Calculated properties

Q: What does r2SCAN on HSE06 geometries give for a nearest-neighbor Ga<sub>In</sub>–N<sub>O</sub> pair in cubic indium oxide (charge +2, spin 1/2, on the In site with 6 O at a mean 2.19 Å, about C1 symmetry, nucleus: In with 6 O at 2.10 to 2.26 Å, 3.15 Å from the atom with the most spin) (remark: the isotropic part lacks core polarization)?
A: The isotropic ¹¹⁵In hyperfine coupling a is 55.5 MHz and the axial ¹¹⁵In hyperfine coupling b (A∥ = a + 2b) is 5.01 MHz.